Calculated properties

When Y on W's site in W (Im-3m) is calculated with GGA-PBEsol (remark: this method missed its lab check), the isotropic principal value of the elastic dipole (positive if it expands the crystal) is 12.6 eV.
We ran r2SCAN + Landauer transport on Ni at the Σ11 (113)[1$\bar{1}$0] STGB in fcc Rh (sitting substitutionally on Rh positions, solute excess counted as 8.35 solute atoms per nm²) (remark: this method missed its lab check on pure metals' clean boundaries; what a magnetic solute adds depends strongly on the functional; the functionals differ on the solute's moment; may not be converged) and found that its specific resistance added to the clean boundary's is 0.141 fΩ m², its specific resistance is 0.335 fΩ m², its mean electron reflection probability is 44.2 % and its Landauer conductance per area is 1.317 ×10¹⁵ S/m².
When a $\mathrm{B_{Si}}$ center in 3C-SiC (F$\bar{4}$3m, no. 216) (3C polytype, charge 0, spin 1/2, about C3v symmetry, nucleus: Si with 4 C at 1.89 Å, 3.47 Å from the atom with the most spin, mean of 3 alike) is calculated with HSE (remark: the isotropic part lacks core polarization), the principal ²⁹Si hyperfine value (smallest in size) is 2.29 MHz, the principal ²⁹Si hyperfine value (middle in size) is 3.19 MHz and the principal ²⁹Si hyperfine value (largest in size) is 3.39 MHz.
When an O atom (bonded to 2 Ga and 1 Zn; 3.31 Å from the defect) at an O vacancy (charge 0; the missing O was bonded to 2 In and 1 Ga; nearest metals In at 1.6 Å, Ga at 1.9 Å, In at 2.0 Å, Ga at 3.2 Å and Ga at 3.2 Å) in amorphous InGaZnO_x (In/Ga/Zn molar ratio 1/3/2) is calculated with LAK on r2SCAN geometries (remark: such values missed their lab check; a learned potential made the glass), the quadrupole coupling C_Q of ¹⁷O is -4.02 MHz.
When the polar Pca2₁ phase of HfO$_2$ with 12.5 cat.% Sc and compensating vacancies on 3.12% of O sites ((111) layer strained biaxially by -2%, random alloy modelled by a single Hf$_{28}$Sc$_4$O$_{62}$ SQS, no domain walls, long axis as 1 and polarization direction as 3, fluorite taken as the nonpolar reference) is calculated with r2SCAN+rVV10 (remark: not checked against measurements), the elastic constant C11 is 408 GPa, the elastic constant C22 is 420 GPa, the elastic constant C33 is 411 GPa, the elastic constant C23 is 146 GPa, the elastic constant C13 is 130 GPa and the elastic constant C12 is 172 GPa.
When an O atom (neighbours Ga at 1.86 Å (which has 4 O), Zn at 1.95 Å (3 O), Zn at 2.00 Å (4 O), Zn at 2.02 Å (4 O); 3.37 Å from the defect) at an O vacancy (charge +1; the missing O was bonded to 4 Zn; nearest metals Zn at 1.8 Å, Zn at 1.9 Å, Zn at 2.4 Å, Zn at 3.0 Å and Zn at 3.1 Å) in amorphous Ga-Zn oxide (Ga:Zn = 1:5) is calculated with HSE06 on r2SCAN geometries (remark: a learned potential made the glass; this form is never the stable one in HSE06), the net s spin on the atom (in its PAW sphere) is 0.004 electrons and the net p spin on the atom (in its PAW sphere) is 0.033 electrons.
When the band of the antisymmetric Mo-C stretch of C bonded to Mo and O (mixed with the skeletal bend at Hf bonded to seven O; the higher in wavenumber of 2 such; 2 modes per cell) at the reacting site after the step Mo(CO)6 → Mo(CO)5* + CO on hydroxylated ($\bar{1}$11) surface of monoclinic HfO$_2$ with 2.3 terminal OH/nm² and 2.3 bridging OH/nm² (cell area 1.3 nm²) is calculated with rev-vdW-DF2 (remark: not checked against measurements; the product may have lower forms), the infrared intensity (per cell, field normal to the surface) is 7.2 km/mol.
When the band of the twist of BH2 bonded to two Si (mixed with the wag of H bonded to B and Si; one mode per cell) at the reacting site after the step B2H6(g) → BH3* + BH3(g) (at the two atoms of one dimer (bare Si and bare Si)) on Si(001)-2×1 with all other surface sites capped by H (cell area 2.4 nm²) is calculated with r2SCAN+rVV10 (remark: the product may have lower forms), the harmonic wavenumber is 936 cm-1 and the harmonic wavenumber with D in place of H is 672 cm-1.